Calculated properties

* C15 uranium dialuminide, Sr dopant on a U site (SrU), 1 in 8: HSE06 hybrid DFT (remark: doubtful: it includes the strain energy of another functional's geometry) substitution energy E_sub -1.15 eV
* Y6AuAg5 (space group P2/m), (001) surface, 22.8 Å film: HSE06 hybrid DFT calculated band gap 0.00 eV
* monoclinic Hf₂TiSe₆ (space group C2/m): rev-vdW-DF2 calculated band gap 0.00 eV
* triclinic HfSnS₃Se (space group P1̄), N dopant on a S site (NS) (site 1 of 3), 1 in 12: BEEF-vdW calculated energy gap between occupied and unoccupied states 0.000 eV
* orthorhombic Zr₃CP (space group Cmcm): r2SCAN meta-GGA formation enthalpy -1.21 eV atom⁻¹
* monoclinic Be₂ZnCd₂SSe₄ (space group Cm): HSE06 hybrid DFT Cd–neighbour distance averaged over the 4 closest atoms 2.585 Å, Zn–neighbour distance averaged over the 4 closest atoms 2.434 Å
* AlBN2 (space group R3m), neutral Al vacancy, 64-atom cell: r2SCAN meta-GGA total spin magnetic moment of the cell 2.999 μ_B, maximum local spin moment 0.615 μ_B
* TiNbZn2 (space group P4/mmm): DFT-LDA density of states within about 0.4 eV of the Fermi energy 0.748 states/eV per atom
* NiCuZnAl (space group P4mm), (110) surface, 6.1 Å film: DFT-LDA electron work function 4.87 eV
* Tl2MnCl6 (space group Fm-3m): DFT (PBEsol) formation enthalpy -1.01 eV atom⁻¹
* half-Heusler LuPtSb (110) surface (space group F4̄3m), 9.1 Å film: DFT (PBEsol) calculated band gap 0.00 eV
* tetragonal TaVMoRu (space group P4mm), W dopant on a Mo site (W_{Mo}), 1 in 8: SOGGA density of states within about 0.4 eV of the Fermi energy 0.627 states/eV per atom
* Mn2SCl2 (space group C2/m), neutral S-on-Mn antisite, 30-atom cell: optB86b-vdW+U total spin magnetic moment of the cell 5.001 μ_B, maximum local spin moment 4.585 μ_B
* monoclinic Cu₄Al₄S₄Te₃Se (space group Pm): PET-MAD-S 1.6 (machine-learned potential) bulk modulus B 62 GPa
* monoclinic TiSn₃S₄Te₄ (space group C2/m), neutral Te interstitial (Teᵢ), 36-atom cell, from the pure elements: r2SCAN meta-GGA defect formation energy 1.34 eV
* orthorhombic CaAg₂ (space group Imma): optB86b-vdW density of states within about 0.4 eV of the Fermi energy 0.412 states/eV per atom
* CuO (space group P42/mmc), Br substituting for O, 1 in 16: DFT (PBEsol) substitution energy E_sub 2.52 eV
* Mg2Zn3Al2 (space group C2/m): PBEsol+D3(BJ) (remark: doubtful: it includes the strain energy of another functional's geometry) formation enthalpy 0.01 eV atom⁻¹
* RuCo7Si8 (space group R3), neutral Co vacancy (site 2 of 3), 32-atom cell, from the pure elements: r2SCAN meta-GGA defect formation energy 1.19 eV
* Y3RhPd2In2Sn (space group Amm2): r2SCAN meta-GGA unit-cell edge length a 3.803 Å, lattice parameter b 13.26 Å, c lattice constant 7.681 Å, crystallographic density D_x 7.983 g/cm³, mean nearest-neighbor separation 2.856 Å, shortest interatomic distance 2.702 Å
* Ba2FeGe2O7 (space group P-421m): HISS calculated energy gap between occupied and unoccupied states 3.581 eV, maximum local spin moment 3.509 μ_B
* Ca6SeTe4S (space group C2/m): DFT (PBEsol) formation enthalpy -1.78 eV atom⁻¹
* orthorhombic La₂Pd₃AgGe₄ (space group C222), Si dopant on a Ge site (SiGe) (site 1 of 3), 1 in 12: r2SCAN meta-GGA density of states within about 0.4 eV of the Fermi energy 0.452 states/eV per atom
* trigonal AuInBi (112̄0) surface (space group P3m1), 4.7 Å film: DFT (PBEsol) electron work function 4.04 eV